Crystal; Space group; Method; Remark; Formation energy [eV per atom]
Pd3Cu2Ag; P-3m1; HSE; -; -0.14
Ti2NP; R3m; HSE; -; -1.51
Ti5V; P-62m; PET-OMAD-S (machine-learned potential); -; 0.06
WTaRu6; P-6m2; PET-MAD-S 1.6 (machine-learned potential); -; -0.17
Ba2In3Ge; R-3m; HSE; -; -0.46
B4PAsSb2; Amm2; GGA-PBEsol; -; 0.16
TaNb2Au3; P4/mmm; GGA-PBEsol; -; -0.13
MoSi; P213; PET-MAD-S 1.6 (machine-learned potential); -; -0.37
Ag3Cu; I4/mmm; r²SCAN; -; 0.09
K4Na2Li2TeSe3; Fmm2; r2SCAN+D4; doubtful: it includes the strain energy of another functional's geometry; -1.29
TaVSi2Sb2; P4mm; HSE; -; -0.39
Cd2HgS2Se; P1; LDA; doubtful: it includes the strain energy of another functional's geometry; -0.40